When CsAgBr3 [I4/mmm] is calculated with HSEsol, the net magnetic moment is 0.00 μB per atom.
We ran r²SCAN+rVV10 on trigonal ErBr3 [No. 162] (remark: 4f moments left out) and found that its net magnetic moment is 0.00 μB per atom.
We ran r2SCAN on hexagonal SrAuBi [No. 186] and found that its net magnetic moment is 0.00 μB per atom.
When triclinic (AsH2Cl)(PH2Cl) [No. 1] is calculated with r²SCAN+D4, the net magnetic moment is 0.00 μB per atom.
We ran r2SCAN on orthorhombic GdInO3 and found that its net magnetic moment is 0.00 μB per atom.
We ran r²SCAN+U on triclinic BiNiReO6 [No. 2] and found that its net magnetic moment is 0.00 μB per atom.
We ran r2SCAN on monoclinic Ba3Bi2TeO9 [No. 5] and found that its net magnetic moment is 0.00 μB per atom.
We ran r²SCAN+rVV10 on orthorhombic Mn2O3(OH) [No. 31] and found that its net magnetic moment is 0.05 μB per atom.